Relaxed structures from a DFT study of these cases:
- bulk wurtzite Al0.86B0.14N; ordered alloy with zigzag chains of the rarer cation, stress-free
- bulk rock-salt VN; stress-free
- a shorted capacitor of wurtzite Al0.86B0.14N (0001) between N-ended VN(111) electrodes; 8 cation planes thick, ordered alloy with zigzag chains of the rarer cation, rock-salt VN strained to fit the film, single domain

They can include metastable forms, forms that only their symmetry keeps from distorting, and reference structures, such as a clean host or a free molecule. Many lattices were held, and may come from another functional. Learned potentials proposed many of the starting structures, and made any amorphous part.

A periodic stack of film and electrode (48 Al, 8 B, 91 N and 28 V atoms), relaxed in r2SCAN+rVV10 with its third lattice vector free:
175
Lattice="8.0151 0 0 -4.021 6.9563 0 -1.6665 4.0932 30.8713" pbc="T T T"
Al 5.215 1.065 0.058
B 0.125 0.528 0.379
N 1.634 5.15 1.728
N -0.611 3.149 1.819
N 4.384 4.091 1.761
N -3.883 7.171 1.814
N 5.159 1.146 1.917
N 2.146 1.93 1.86
N -1.394 6.277 1.902
Al -1.855 4.472 2.272
B 1.622 0.455 2.431
Al 3.894 2.414 2.39
Al 1.114 3.448 2.368
Al 3.373 5.516 2.352
Al 0.423 6.453 2.375
Al 6.9 1.486 2.452
N -2.554 7.406 4.074
N 1.148 3.501 4.246
N -1.807 4.415 4.2
N 6.977 1.344 4.326
N 3.927 2.453 4.267
N 3.428 5.671 4.263
N 0.442 6.447 4.256
Al 5.148 1.128 4.801
Al 2.175 2.052 4.793
Al -0.598 3.131 4.794
Al 4.476 4.164 4.791
Al 1.679 5.19 4.814
Al -1.33 6.132 4.757
B -4.01 7.134 4.767
N -3.872 7.153 6.455
N 5.154 1.138 6.674
N 2.153 1.927 6.695
N -0.63 3.185 6.667
N 4.449 4.113 6.666
N 1.659 5.15 6.685
N -1.385 6.264 6.677
Al 6.927 1.45 7.176
Al 3.916 2.411 7.211
Al 1.118 3.438 7.223
Al -1.831 4.498 7.214
Al 3.419 5.56 7.196
Al 0.428 6.468 7.214
B -2.429 7.422 7.159
N -2.569 7.396 8.87
N 6.979 1.332 9.089
N 3.934 2.451 9.087
N 1.145 3.49 9.093
N -1.793 4.428 9.082
N 3.434 5.678 9.102
N 0.428 6.462 9.087
Al 2.176 2.039 9.611
Al -0.598 3.104 9.622
Al 4.471 4.164 9.623
Al 1.674 5.195 9.629
Al -1.337 6.153 9.611
B 4.001 7.133 9.572
Al 1.141 8.091 9.621
N -3.876 7.16 11.285
N 2.158 1.928 11.525
N -0.639 3.171 11.488
N 4.445 4.111 11.49
N 1.656 5.155 11.506
N -1.384 6.265 11.52
N 1.143 8.1 11.492
Al 3.927 2.413 12.041
Al 1.104 3.443 12.033
Al -1.836 4.485 12.038
Al 3.42 5.554 12.021
Al 0.438 6.48 12.039
B -2.434 7.422 11.987
Al 2.904 8.406 12.027
N -2.575 7.391 13.683
N 3.943 2.455 13.92
N 1.114 3.5 13.904
N -1.8 4.414 13.905
N 3.439 5.658 13.931
N 0.442 6.481 13.914
N 2.952 8.289 13.939
Al 2.174 2.069 14.365
Al 1.669 5.194 14.44
Al -1.318 6.125 14.396
B 3.975 7.114 14.367
Al -0.616 3.116 14.506
Al 4.491 4.147 14.517
Al 1.141 8.104 14.506
N 4.15 7.129 16.08
N 1.643 5.152 16.31
N -1.379 6.314 16.308
B -2.383 7.433 16.35
N -1.923 8.876 16.283
N -0.682 3.221 16.382
N 4.437 4.051 16.399
N 1.175 8.126 16.392
Al 1.052 3.472 16.896
Al 3.399 5.485 16.858
Al 0.475 6.498 16.899
Al 3.883 2.349 17.036
Al 2.967 8.445 16.968
Al -1.917 4.444 17.203
N 0.779 3.834 18.747
N 3.34 5.19 18.749
N 0.897 6.686 18.749
N -4.15 8.049 18.684
N 5.724 3.005 18.791
N -1.86 5.743 18.799
N -0.961 8.896 18.77
V 1.657 5.22 19.542
V 4.287 6.59 19.676
V -0.79 6.85 19.71
V -2.467 9.27 19.717
V 4.138 3.138 20.007
V 2.33 8.47 19.967
V -1.333 4.217 20.054
N 2.312 3.601 20.932
N 2.859 6.67 20.932
N -2.326 7.569 20.887
N -0.033 5.57 20.953
N 0.563 8.579 21.036
N -4.568 9.542 21.03
N 5.131 4.617 21.064
V 1.378 7.144 22.044
V 5.744 2.942 22.116
V 0.267 3.994 22.091
V 3.489 4.626 22.064
V -1.68 6.092 22.187
V -3.86 7.819 22.197
V -1.356 8.875 22.172
N 3.888 3.192 23.249
N 1.701 5.311 23.213
N -0.579 7.249 23.238
N -2.945 9.377 23.216
N -1.15 4.364 23.303
N 4.545 6.179 23.265
N 2.347 8.217 23.253
V -2.409 7.639 24.239
V 0.265 8.586 24.449
V 2.327 3.786 24.504
V -4.803 9.512 24.48
V 5.375 4.812 24.55
V 0.253 5.49 24.607
V 2.706 6.423 24.597
N 1.128 7.034 25.358
N 0.544 3.883 25.469
N 3.6 4.945 25.491
N -1.797 6.001 25.471
N 3.919 8.013 25.497
N -1.256 9.005 25.516
N 1.61 9.892 25.465
V 0.028 10.24 26.549
V -2.687 9.556 26.708
V 2.47 8.544 26.828
V 4.821 6.202 27.058
N 2.285 3.712 27.611
N 3.047 6.694 27.603
N -2.178 7.508 27.713
N 0.614 8.673 27.681
N -4.646 9.674 27.784
N 5.117 4.64 27.857
N 0.475 5.833 28.134
V -0.411 7.389 28.251
V 2.136 5.467 28.48
V 2.31 10.759 29.054
N 1.665 9.528 30.086
N -0.533 7.534 30.159
N 2.285 6.382 30.259
N -1.287 10.637 30.264
N -0.341 4.464 30.4
N -3.465 8.483 30.407
N 5.4 5.318 30.536
Al 2.827 8.132 30.699
Al -0.11 9.287 30.666
Al 0.52 6.108 30.807
Al -2.296 7.181 30.755
Al -2.994 10.17 30.818
